First-principles data

We ran DFT (r2SCAN) on MnIrO4 [Cmmm] (temperature: 300) and found that its four-phonon contribution to the total scattering rate of heat-carrying phonons at 300 K (BTE, r2SCAN) is 3.0 % and its phonon mean-free-path at a normalised accumulated thermal conductivity of 0.5 at 300 K (Peierls–Boltzmann equation, r²SCAN) is 66.1 nm. When monoclinic Pd₆Ag₃Te [C2/m] (temperature: 300) is calculated with DFT (r2SCAN), the four-phonon contribution to the total scattering rate of heat-carrying phonons at 300 K (BTE, r2SCAN) is 16.1 % and the phonon mean-free-path at a normalised accumulated thermal conductivity of 0.5 at 300 K (Peierls–Boltzmann equation, r²SCAN) is 2.2 nm. We ran DFT (r2SCAN) on trigonal Gd₂HgO₄ [P3̄m1] (temperature: 300) and found that its four-phonon contribution to the total scattering rate of heat-carrying phonons at 300 K (BTE, r2SCAN) is 6.7 % and its phonon mean-free-path at a normalised accumulated thermal conductivity of 0.5 at 300 K (Peierls–Boltzmann equation, r²SCAN) is 55.9 nm. We ran r2SCAN+rVV10 on monoclinic CaGd₂Te₄ [C2/m] (temperature: 300) and found that its four-phonon contribution to the total scattering rate of heat-carrying phonons at 300 K (BTE, r2SCAN) is 7.2 % and its phonon mean-free-path at a normalised accumulated thermal conductivity of 0.5 at 300 K (Peierls–Boltzmann equation, r²SCAN) is 34.8 nm.